First-principles data

wurtzite Al0.67Sc0.33N:Ca (6.25% of cation sites) with compensating N vacancies (2.08% of N sites), σ = 0, monodomain, single SQS configuration, Al29Sc16Ca3N47 by DFT-LDA (remark: the same calculation in r2SCAN+rVV10 missed its lab check) -> piezoelectric coefficient d33 30.8 pm/V, piezoelectric coefficient d31 -11.7 pm/V, piezoelectric coefficient d15 -3.8 pm/V, piezoelectric strain coefficient d33,f of a laterally clamped film, along c 14.57 pm/V
wurtzite GaN with Ca on 8.33% of the cation sites and Ge on 8.33% of the cation sites, stress-free, one quasi-random Ga40Ca4Ge4N48 cell, single domain by HSE (remark: the same calculation in r2SCAN+rVV10 missed its lab check) -> piezoelectric coefficient d33 3.3 pm/V, piezoelectric coefficient d31 -1.6 pm/V, piezoelectric coefficient d15 -3.7 pm/V, piezoelectric strain coefficient d33,f of a laterally clamped film, along c 2.31 pm/V
wurtzite GaN with Er on 4.17% of the cation sites, stress-free, one quasi-random Ga46Er2N48 cell, single domain by HSE (remark: the same calculation in r2SCAN+rVV10 missed its lab check) -> piezoelectric coefficient d33 3.3 pm/V, piezoelectric coefficient d31 -1.6 pm/V, piezoelectric coefficient d15 -3.2 pm/V, piezoelectric strain coefficient d33,f of a laterally clamped film, along c 2.37 pm/V
polar orthorhombic (Pca21) HfO2 with Gd on 3.12% of the cation sites and Ta on 3.12% of the cation sites, stress-free, one Hf30GdTaO64 SQS, monodomain, 1 = long axis, 3 = polarization direction with fluorite as the nonpolar reference by HSE (remark: not checked against measurements) -> piezoelectric coefficient d33 -1.7 pm/V, piezoelectric coefficient d31 -4.5 pm/V, piezoelectric coefficient d32 -1.4 pm/V, piezoelectric coefficient d15 -3.6 pm/V, piezoelectric coefficient d24 5.8 pm/V, piezoelectric strain coefficient d33,f of a laterally clamped film, along c -3.32 pm/V